Simulation summary

At the r²SCAN + T-matrix and Boltzmann transport level, a Ni substitutional on Ge in zinc blende GeSi (ordered structure, neutral charge state, defect concentration 1×10²⁰ cm⁻³) (remark: this method missed its lab check; rough, as its electronic state depends on the k-points; the real, disordered material conducts heat much less well) shows an average rate of phonon scattering by defects at 0.5 THz from bond-stiffness changes alone of 1.3 ns⁻¹, an average rate of phonon scattering by defects at 1 THz from bond-stiffness changes alone of 170 ns⁻¹, an average rate of phonon scattering by defects at 1.5 THz from bond-stiffness changes alone of 150 ns⁻¹, an average rate of phonon scattering by defects at 2 THz from bond-stiffness changes alone of 120 ns⁻¹, an average rate of phonon scattering by defects at 3 THz from bond-stiffness changes alone of 79 ns⁻¹ and an average rate of phonon scattering by defects at 4 THz from bond-stiffness changes alone of 88 ns⁻¹.